Simulation summary

r²SCAN predicts that a (100)-oriented surface of CLa₂Si (space group P2₁/m, #11) has a work function of 1.84 eV.
r²SCAN predicts that the (10-13) surface of Pt2ZrAl (space group P63/mmc) has a work function of 4.20 eV.
r²SCAN gives a (103)-oriented surface of CLa₃Sb (space group Pnma, #62) a work function of 2.83 eV.
r²SCAN gives a (21̄1̄2)-oriented surface of FeGe₃Mn₄ (space group P3̄1m, #162) a work function of 4.30 eV.
r²SCAN predicts that a (101̄0)-oriented surface of AlN₂Nb (space group P6₃/mmc, #194) has a work function of 3.35 eV.
r²SCAN predicts that a (510)-oriented surface of NiSn (space group C2/m, #12) (non-spin-polarized) has a work function of 4.54 eV.
LDA gives the (213) surface of V2Re (space group I4/mmm) a work function of 4.37 eV.
r²SCAN predicts that a (001)-oriented surface of Al₂Fe₅Ge (space group P4/nmm, #129) has a work function of 4.92 eV.
r²SCAN predicts that a (021)-oriented surface of CuGa₂Mg (space group Cmcm, #63) has a work function of 4.05 eV.
r²SCAN gives a (111)-oriented surface of CuRuTi₂ (space group P4/mmm, #123) a work function of 4.31 eV.
r²SCAN gives a (211)-oriented surface of B2 IrSc a work function of 3.49 eV.
r²SCAN gives a (321̄)-oriented surface of Au₁₅Cu₂In₂Nb (space group C2/m, #12) a work function of 4.97 eV.
r²SCAN gives a (101̄0)-oriented surface of N₂NbTa (space group P6₃mc, #186) a work function of 4.03 eV.
r²SCAN predicts that a (101̄7)-oriented surface of N₂TiZr (space group R3̄m, #166) has a work function of 2.94 eV.
r²SCAN predicts that the (311) surface of Ti2MnFe (space group Fm-3m) has a work function of 3.47 eV.
r²SCAN gives a (100)-oriented surface of NiPr₂Sn₆ (space group Cmmm, #65) (non-spin-polarized) a work function of 4.02 eV.
r²SCAN predicts that a (111)-oriented surface of NiPdTa (space group P4/nmm, #129) (non-spin-polarized) has a work function of 4.30 eV.
r²SCAN predicts that the (211) surface of Mg4Ir7As6 (space group Im-3m) has a work function of 4.14 eV.
r²SCAN predicts that a (001)-oriented surface of CoGe₂Yb (space group Cmcm, #63) (non-spin-polarized) has a work function of 4.16 eV.
r²SCAN predicts that a (001)-oriented surface of Al₅GeZr₂ (space group Cmmm, #65) has a work function of 3.95 eV.
r²SCAN predicts that a (110)-oriented surface of AlAu₂Ti (space group Fm3̄m, #225) has a work function of 4.63 eV.
r²SCAN gives a (0001)-oriented surface of S₆Ta₂W (space group P6₃/mcm, #193) a work function of 6.08 eV.
r2SCAN+rVV10 predicts that a (0001)-oriented surface of C₃Hf₄In₂ (space group P3̄m1, #164) has a work function of 4.23 eV.
r²SCAN predicts that a (111)-oriented surface of Cu₂Mg₃ (space group P4/mbm, #127) has a work function of 3.86 eV.
r2SCAN+rVV10 gives the (0001) surface of Sc2PbB3 (space group P-6m2) a work function of 4.47 eV.
r²SCAN predicts that a (112̄2)-oriented surface of Cr₂Ge₃Ti₃ (space group P6₃/mcm, #193) has a work function of 4.21 eV.
r2SCAN+rVV10 predicts that a (110)-oriented surface of GeOs₂V (space group Fm3̄m, #225) has a work function of 4.77 eV.
r²SCAN gives a (0001)-oriented surface of Hf₆In₃N₄ (space group P6̄m2, #187) a work function of 4.22 eV.
r²SCAN gives a (011̄2)-oriented surface of Co₃Ge₂ (space group R3̄m, #166) a work function of 4.63 eV.
r²SCAN gives a (101̄4)-oriented surface of MgN₂Ta (space group R3̄m, #166) a work function of 2.50 eV.
r²SCAN predicts that a (101̄3)-oriented surface of Mn₂Rh₃Sb (space group P3̄m1, #164) has a work function of 4.32 eV.
r2SCAN+rVV10 predicts that a (112̄0)-oriented surface of B₆ErHoW (space group P6mm, #183) has a work function of 3.71 eV.